Computed values

At the harmonic transition-state theory on rev-vdW-DF2 level, the reaction Co(acac)* → Co(CH3C(O)CHC(CH2)O)* + H* on Al/Co-terminated CoAl(110) (acac: acetylacetonate) (remark: this method missed its lab check on barriers; the program warned about an electronic state) shows a log10 of the forward rate constant in s⁻¹ (200 °C) of 5.7, a log10 of the forward rate constant in s⁻¹ (300 °C) of 7.1, a log10 of the forward rate constant in s⁻¹ (400 °C) of 8.1 and a log10 of the backward rate constant in s⁻¹ (300 °C, per site at unit coverages) of 2.8.
At the harmonic transition-state theory on rev-vdW-DF2 level, the reaction CFCCHC(CF2)O* → CF2CCHCCF* + O* on Al-terminated θ-CuAl2(001) (remark: this method missed its lab check on barriers) shows a log10 of the forward rate constant in s⁻¹ (200 °C) of 2.0, a log10 of the forward rate constant in s⁻¹ (300 °C) of 4.1, a log10 of the forward rate constant in s⁻¹ (400 °C) of 5.6 and a log10 of the backward rate constant in s⁻¹ (300 °C, per site at unit coverages) of -6.7.
At the harmonic transition-state theory on r2SCAN+rVV10//rev-vdW-DF2 level, the transfer of one hydrogen atom from N2H4* to the surface, leaving NH2NH*, on Ru(0001) initially covered with 1.9 EtCp groups/nm² (slab cell with a surface area of 1.59 nm²) (remark: the same calculation in rev-vdW-DF2 missed its lab check on clean surfaces' barriers) shows a log10 of the forward rate constant in s⁻¹ (200 °C) of 6.7, a log10 of the forward rate constant in s⁻¹ (300 °C) of 7.8, a log10 of the forward rate constant in s⁻¹ (400 °C) of 8.7 and a log10 of the backward rate constant in s⁻¹ (300 °C, per site at unit coverages) of -1.7.
At the harmonic transition-state theory on RPBE//rev-vdW-DF2 level, the reaction TiH(N(CH3)2)2Cl* + H* → Ti(N(CH3)2)2Cl* + H2* on Al-terminated Al3Ti(110) (remark: the saddle is only one stage's, and another may be higher; DFT didn't follow the whole path) shows a log10 of the forward rate constant in s⁻¹ (200 °C, per site at unit coverages) of 5.1, a log10 of the forward rate constant in s⁻¹ (300 °C, per site at unit coverages) of 6.5, a log10 of the forward rate constant in s⁻¹ (400 °C, per site at unit coverages) of 7.4 and a log10 of the backward rate constant in s⁻¹ (300 °C, per site at unit coverages) of 3.1.
According to harmonic transition-state theory on rev-vdW-DF2, the elementary step cyclo[CH(SiI2)CHCHCHCH]* ⟶ cyclo[CH(SiI)CHCHCHCH]* + I* on the Si-terminated (111) facet of TiSi2 in the C54 structure (remark: this method missed its lab check on barriers) has a log10 of the forward rate constant in s⁻¹ (200 °C) of 11.1, a log10 of the forward rate constant in s⁻¹ (300 °C) of 11.3, a log10 of the forward rate constant in s⁻¹ (400 °C) of 11.5 and a log10 of the backward rate constant in s⁻¹ (300 °C, per site at unit coverages) of 10.0.
According to harmonic transition-state theory on r2SCAN+rVV10//rev-vdW-DF2, C2H2* + O* -> CHC* + OH* on Mo (111) (remark: the same calculation in rev-vdW-DF2 missed its lab check on barriers) has a log10 of the forward rate constant in s⁻¹ (200 °C, per site at unit coverages) of 0.6, a log10 of the forward rate constant in s⁻¹ (300 °C, per site at unit coverages) of 2.8, a log10 of the forward rate constant in s⁻¹ (400 °C, per site at unit coverages) of 4.4 and a log10 of the backward rate constant in s⁻¹ (300 °C, per site at unit coverages) of 4.6.
At the harmonic transition-state theory on r2SCAN+rVV10//rev-vdW-DF2 level, CH3CH(CH3)OH* → CH3CH(CH3)O* + H* on Ir(111) precovered with 11.6 F/nm² (slab cell with a surface area of 1.03 nm²) (remark: the same calculation in rev-vdW-DF2 missed its lab check on clean surfaces' barriers; may be too fast, as any rise to the separated fragments isn't counted) shows a log10 of the forward rate constant in s⁻¹ (200 °C) of -1.0, a log10 of the forward rate constant in s⁻¹ (300 °C) of 1.5 and a log10 of the forward rate constant in s⁻¹ (400 °C) of 3.2.
According to harmonic transition-state theory on RPBE//rev-vdW-DF2, the reaction Al(CH3CH(CH2)CH3)3Cl* + Ni(tmeda)Cl* → Ni(CH3CH(CH2)CH3)(tmeda)Cl* + Al(CH3CH(CH2)CH3)2Cl* on Al/Ni-terminated NiAl(110) (tmeda: tetramethylethylenediamine) (remark: only an estimate, as no saddle converged; further bonds break past the saddle) has a log10 of the forward rate constant in s⁻¹ (200 °C, per site at unit coverages) of -12.0, a log10 of the forward rate constant in s⁻¹ (300 °C, per site at unit coverages) of -7.5, a log10 of the forward rate constant in s⁻¹ (400 °C, per site at unit coverages) of -4.3 and a log10 of the backward rate constant in s⁻¹ (300 °C, per site at unit coverages) of -8.5.
According to harmonic transition-state theory on RPBE//rev-vdW-DF2, the elementary step Al(CH3CH(CH2)CH3)3I* → Al(CH3CH(CH2)CH3)2I* + CH3CH(CH2)CH3* over the Al-terminated (110) surface of Al3Ta (remark: only an estimate, as no saddle converged) has a log10 of the forward rate constant in s⁻¹ (200 °C) of 4.1, a log10 of the forward rate constant in s⁻¹ (300 °C) of 5.4, a log10 of the forward rate constant in s⁻¹ (400 °C) of 6.4 and a log10 of the backward rate constant in s⁻¹ (300 °C, per site at unit coverages) of 3.5.
According to harmonic transition-state theory on optB88-vdW//rev-vdW-DF2, SiH3CH3* → SiH2CH3* + H* on Cu(111) (remark: the same calculation in rev-vdW-DF2 missed its lab check on barriers) has a log10 of the forward rate constant in s⁻¹ (200 °C) of 12.4, a log10 of the forward rate constant in s⁻¹ (300 °C) of 12.5, a log10 of the forward rate constant in s⁻¹ (400 °C) of 12.5, a log10 of the backward rate constant in s⁻¹ (300 °C, per site at unit coverages) of 9.6 and a log10 of the reaction probability per collision from the gas (300 °C) of -0.8.
According to harmonic transition-state theory on r2SCAN+rVV10//rev-vdW-DF2, the reaction AlH2(Cp)* → AlH(Cp)* + H* on Al/Ir-terminated IrAl(110) (remark: the same calculation in rev-vdW-DF2 missed its lab check on barriers; a bond is so stretched that an adsorbate may be little more than its pieces; the saddle has no imaginary mode on a rigid slab) has a log10 of the forward rate constant in s⁻¹ (200 °C) of 10.8, a log10 of the forward rate constant in s⁻¹ (300 °C) of 11.2 and a log10 of the forward rate constant in s⁻¹ (400 °C) of 11.5.
At the harmonic transition-state theory on optB88-vdW//rev-vdW-DF2 level, the reaction Co(iPr-dad)* → Co(CH3CH(CH3)NCHCNCH(CH3)CH3)* + H* on Co/Si-terminated CoSi(100) (iPr-dad: 1,4-diisopropyl-1,4-diazabutadiene) (remark: the same calculation in rev-vdW-DF2 missed its lab check on barriers; the program warned about an electronic state) shows a log10 of the forward rate constant in s⁻¹ (200 °C) of 7.9, a log10 of the forward rate constant in s⁻¹ (300 °C) of 9.0, a log10 of the forward rate constant in s⁻¹ (400 °C) of 9.8 and a log10 of the backward rate constant in s⁻¹ (300 °C, per site at unit coverages) of 9.0.
According to harmonic transition-state theory on optB88-vdW//rev-vdW-DF2, the reaction BC* → B* + C* on Ni-terminated δ-Ni2Si(100) (axes b < a < c) (remark: the same calculation in rev-vdW-DF2 missed its lab check on barriers) has a log10 of the forward rate constant in s⁻¹ (200 °C) of -1.3, a log10 of the forward rate constant in s⁻¹ (300 °C) of 1.2, a log10 of the forward rate constant in s⁻¹ (400 °C) of 3.0 and a log10 of the backward rate constant in s⁻¹ (300 °C, per site at unit coverages) of 7.3.
According to harmonic transition-state theory on rev-vdW-DF2, hydrogen transfer from adsorbed CH3OH to the N-terminated ε-TaN(10-11) surface to form adsorbed CH2OH (remark: this method missed its lab check on barriers) has a log10 of the forward rate constant in s⁻¹ (200 °C) of 4.5, a log10 of the forward rate constant in s⁻¹ (300 °C) of 5.8, a log10 of the forward rate constant in s⁻¹ (400 °C) of 6.7, a log10 of the backward rate constant in s⁻¹ (300 °C, per site at unit coverages) of 0.2 and a log10 of the reaction probability per collision from the gas (300 °C) of 0.0.
At the harmonic transition-state theory on r2SCAN+rVV10//rev-vdW-DF2 level, the reaction cyclo[CH2CH2CH2CH2CH2CH2CHCH]* → cyclo[CH2CH2CH2CHCH2CH2CHCH]* + H* on Si-terminated PtSi(011) (axes b < a < c) (remark: the same calculation in rev-vdW-DF2 missed its lab check on barriers) shows a log10 of the forward rate constant in s⁻¹ (200 °C) of -9.5, a log10 of the forward rate constant in s⁻¹ (300 °C) of -5.6, a log10 of the forward rate constant in s⁻¹ (400 °C) of -2.9, a log10 of the backward rate constant in s⁻¹ (300 °C, per site at unit coverages) of -9.3 and a log10 of the reaction probability per collision from the gas (300 °C) of -5.2.
At the harmonic transition-state theory on optB88-vdW//rev-vdW-DF2 level, bond scission in adsorbed cyclo[CH2CH2CHCHCH] yielding CpH(ads) and H(ads) on RhAl(110) with a terminating layer of Al and Rh (remark: the same calculation in rev-vdW-DF2 missed its lab check on barriers) shows a log10 of the forward rate constant in s⁻¹ (200 °C) of 7.1, a log10 of the forward rate constant in s⁻¹ (300 °C) of 8.3, a log10 of the forward rate constant in s⁻¹ (400 °C) of 9.0 and a log10 of the backward rate constant in s⁻¹ (300 °C, per site at unit coverages) of 5.2.